We ran DFT (r2SCAN) on Fe$_3$Ni$_2$ (R-3m) and found that its magnetisation μ$_{0M}$ is 2.03 T and its degree of spin polarisation at the Fermi energy is -73 %. Measurements on Fe0.6Ni0.4 (alloy, L1_0, P4/mmm) find a saturation magnetisation of 1.847 T (film, partially ordered, alternate monolayer deposition).

When MnFeB$_2$ (Pmn2$_1$) is calculated with DFT (r2SCAN), the absorption cross section per particle volume (C$_{abs}$/V) for a small sphere immersed in water, 400 to 700 nm is 15 μm²/μm³ and the absorption cross section per particle volume (C$_{abs}$/V) for a small sphere immersed in water, 700 to 1350 nm is 4.6 μm²/μm³.

When MnAlBr$_6$ (C2/m) is calculated with r2SCAN+U+rVV10, the average Bader volume of Mn is 10.6 Å^3, the average Bader volume of Al is 4.9 Å^3 and the average Bader volume of Br is 35.3 Å^3.

When MnCo$_5$Ga$_6$ (Immm) is calculated with DFT (r2SCAN), the D(E$_F$) is 0.31 per eV per atom.

We ran DFT (r2SCAN) on Sc$_8$P$_3$Te$_4$S (R-3m) and found that its real part of the dielectric function at 633 nm is 4.2 and its ε$_2$ at 633 nm is 11.

We ran r2SCAN + SOC on Na$_2$GaF$_5$ (Cmcm) and found that its spin-splitting energy ΔE (VB) is 0.00 meV, its coefficient α of the SOC-induced valence-band spin splitting is 0.00 eV Å, its SOC-induced conduction-band spin splitting is 0.00 meV and its conduction-band spin-splitting coefficient α is 0.00 eV Å.

When NdHg$_2$ (P6/mmm) is calculated with DFT (r2SCAN), the Nd 5d projected DOS at the Fermi level (states/eV per Nd atom) is 1.34 and the Hg 5d projected DOS at the Fermi level (states/eV per Hg atom) is 0.026.

We ran DFT (r2SCAN) on Mg5Ga (Amm2) and found that its second-order elastic constant C$_{44}$ is 16.6 GPa, its second-order elastic constant C$_{55}$ is 7.7 GPa and its second-order elastic constant C$_{66}$ is 20.7 GPa.